Simulation summary

Ba2ClF3 (P-3m1) (element: F, temperature: 800, vacancies: 0) was studied in PET-MAD, by classical dynamics (remark: an upper limit), where its log10 of F's ionic conductivity (or its upper limit) at 800 K in the perfect crystal, in dynamics under a universal potential equals -1.91 S/cm.